Simulation summary

- Ir(100) slab, initially bare, with H surface coverage of 13.6 atoms per square nanometre, in-plane supercell area: 1.18 nm2: r2SCAN+rVV10 (remark: from a provisional projection) mean ICOHP in the starting surface of the iridium–iridium back bonds that remain intact, surface Ir subsequently bonded to 2 added H -1.62 eV, bond-averaged ICOHP for intact back bonds from surface Ir with 2 added H to neighboring Ir, after modification -1.45 eV